| compound | space group | functional | remark | largest local spin magnetic moment μ_spin [μ_B] |
|---|---|---|---|---|
| Ca₂MnSbO₆ | P2₁/m | optB88-vdW | not the ground state | 3.588 |
| H2MnPO5 | C2/c | OFR2 | not the ground state | 3.641 |